Calculated properties

a-InGaZnO4 (cooling rate 3 K/ps), O atom (bonded to 2 In, 1 Ga and 1 Zn; 2.93 Å from the defect) at an O vacancy holding one H (charge -1; as H on metal; the missing O was bonded to 2 In and 1 Ga; nearest metals Ga at 1.7 Å, In at 1.8 Å, In at 2.2 Å, Ga at 3.3 Å and Zn at 3.5 Å) / DFT (r2SCAN) (remark: not checked against measurements; a learned potential made the glass; it may ionize in a larger cell; metals trap two of the electrons, and in HSE06 such forms are almost never as stable as charge +1; without the cell's charged background, about 0.2 eV higher per unit of positive charge; with the core hole its sign may differ) / initial-state O 1s core-level binding energy shift relative to the O average in the defect-free film: 0.25 eV / O 1s binding energy shift in the initial-state approximation, relative to the same atom without the defect: 0.07 eV
amorphous In-Ga-O with In:Ga = 1:5, O atom (bonded to 3 Ga; 1.86 Å from the defect) at interstitial H (charge -1; as a hydroxyl; nearest metals Ga at 2.5 Å, In at 2.6 Å, Ga at 2.7 Å, Ga at 3.0 Å and Ga at 3.1 Å) / DFT (r2SCAN) (remark: not checked against measurements; a learned potential made the glass; metals trap two of the electrons, and in HSE06 such forms are almost never as stable as charge +1; without the cell's charged background, about 0.2 eV higher per unit of positive charge; with the core hole its sign may differ) / initial-state O 1s core-level binding energy shift relative to the O average in the defect-free film: -0.07 eV / O 1s binding energy shift in the initial-state approximation, relative to the same atom without the defect: 0.19 eV
amorphous indium gallium zinc oxide with an atomic ratio of In:Ga:Zn = 4:2:3, O atom (bonded to 3 In and 1 Zn; 3.62 Å from the defect) at an O vacancy (charge +2; the missing O was bonded to 3 In and 1 Ga; nearest metals In at 2.0 Å, In at 2.4 Å, In at 2.7 Å, Ga at 2.9 Å and In at 3.2 Å) / DFT (r2SCAN) (remark: not checked against measurements; a learned potential made the glass; without the cell's charged background, about 0.2 eV higher per unit of positive charge; with the core hole its sign may differ) / initial-state O 1s core-level binding energy shift relative to the O average in the defect-free film: 0.26 eV / O 1s binding energy shift in the initial-state approximation, relative to the same atom without the defect: 0.06 eV
amorphous indium gallium zinc oxide with an atomic ratio of In:Ga:Zn = 2:1:3, O atom (bonded to 1 In and 2 Zn; 3.02 Å from the defect) at interstitial H (charge -1; as H on metal; nearest metals Zn at 1.7 Å, In at 2.0 Å, Zn at 3.0 Å, In at 3.0 Å and Zn at 3.5 Å) / DFT (r2SCAN) (remark: not checked against measurements; a learned potential made the glass; usually not the lowest form at this charge; without the cell's charged background, about 0.2 eV higher per unit of positive charge; with the core hole its sign may differ) / initial-state O 1s core-level binding energy shift relative to the O average in the defect-free film: -0.91 eV / O 1s binding energy shift in the initial-state approximation, relative to the same atom without the defect: -0.07 eV
amorphous indium gallium zinc oxide with an atomic ratio of In:Ga:Zn = 1:4:1, O atom (bonded to 1 In and 2 Ga; 3.65 Å from the defect) at interstitial H (charge -1; as a hydroxyl; nearest metals Ga at 2.4 Å, Zn at 2.6 Å, In at 2.8 Å, In at 2.9 Å and Ga at 3.2 Å) / DFT (r2SCAN) (remark: not checked against measurements; a learned potential made the glass; metals trap two of the electrons, and in HSE06 such forms are almost never as stable as charge +1; without the cell's charged background, about 0.2 eV higher per unit of positive charge; with the core hole its sign may differ) / initial-state O 1s core-level binding energy shift relative to the O average in the defect-free film: -0.42 eV / O 1s binding energy shift in the initial-state approximation, relative to the same atom without the defect: 0.12 eV
amorphous In-Zn-O with In:Zn = 2:1, O atom (bonded to 3 In and 1 Zn; 3.89 Å from the defect) at interstitial H (charge -1; as a hydroxyl; nearest metals In at 2.3 Å, Zn at 2.3 Å, In at 2.4 Å, In at 2.5 Å and In at 2.9 Å) / DFT (r2SCAN) (remark: not checked against measurements; a learned potential made the glass; it may ionize in a larger cell; metals trap two of the electrons, and in HSE06 such forms are almost never as stable as charge +1; includes a lasting rearrangement of the glass; without the cell's charged background, about 0.2 eV higher per unit of positive charge; with the core hole its sign may differ) / initial-state O 1s core-level binding energy shift relative to the O average in the defect-free film: -0.70 eV / O 1s binding energy shift in the initial-state approximation, relative to the same atom without the defect: -0.66 eV
amorphous In-Ga-Zn oxide (In:Ga:Zn = 10:1:1), O atom (bonded to 4 In; to 3 In without the defect; 2.85 Å from the defect) at an O vacancy holding two H (charge 0; as two H on metals; the missing O was bonded to 3 In and 1 Zn; nearest metals In at 2.1 Å, In at 2.2 Å, Zn at 2.3 Å, In at 3.1 Å and In at 3.2 Å) / DFT (r2SCAN) (remark: not checked against measurements; a learned potential made the glass; with the core hole its sign may differ) / initial-state O 1s core-level binding energy shift relative to the O average in the defect-free film: -0.12 eV / O 1s binding energy shift in the initial-state approximation, relative to the same atom without the defect: -0.13 eV
amorphous indium gallium zinc oxide with an atomic ratio of In:Ga:Zn = 2:2:1, O atom (bonded to 1 In and 2 Ga; 3.73 Å from the defect) at interstitial H (charge -1; as a hydroxyl; nearest metals Zn at 2.4 Å, Ga at 2.5 Å, In at 2.5 Å, In at 3.0 Å and Ga at 3.2 Å) / DFT (r2SCAN) (remark: not checked against measurements; a learned potential made the glass; it may ionize in a larger cell; metals trap two of the electrons, and in HSE06 such forms are almost never as stable as charge +1; without the cell's charged background, about 0.2 eV higher per unit of positive charge; with the core hole its sign may differ) / initial-state O 1s core-level binding energy shift relative to the O average in the defect-free film: 0.07 eV / O 1s binding energy shift in the initial-state approximation, relative to the same atom without the defect: -0.09 eV